Pd$_5$Si [Cmcm], neutral O interstitial defect, 36-atom cell
functional: HISS
N(E) within ~0.4 eV of E$_F$: 0.408 states/eV per atom

TiCr$_2$Mn [F$\bar{4}$3m]
functional: vdW-DF2
N(E) within ~0.4 eV of E$_F$: 0.767 states/eV per atom

Hf$_2$ZrPd$_9$ [P4/mmm], neutral Pd vacancy (site 2 of 4), 24-atom cell
functional: DFT-PBEsol
remark: doubtful: the average over energy may be far from the value at the Fermi level itself, and can even change the other way
N(E) within ~0.4 eV of E$_F$: 0.506 states/eV per atom

Mo$_2$C [Pnnm], neutral O interstitial defect, 24-atom cell
functional: DFT (LDA)
remark: doubtful: the average over energy may be far from the value at the Fermi level itself, and can even change the other way
N(E) within ~0.4 eV of E$_F$: 0.538 states/eV per atom